rhombohedral Cu<sub>2</sub>Ga<sub>2</sub>O<sub>5</sub> [R3m, No. 160] was studied in GGA-PBEsol, where its average volume per atom equals 11 Å^3/atom.
tetragonal LiZn<sub>2</sub>GaS<sub>4</sub> [I-42m, No. 121] (pressure: 15 GPa) was studied in DFT-LDA, where its average volume per atom equals 16 Å^3/atom.
Mg4TeSe3 [Pm-3m] was studied in DFT-LDA, where its average volume per atom equals 21 Å^3/atom.
Within GGA-PBEsol, VTa2 [I4/mmm] is found to have an average volume per atom of 16 Å^3/atom.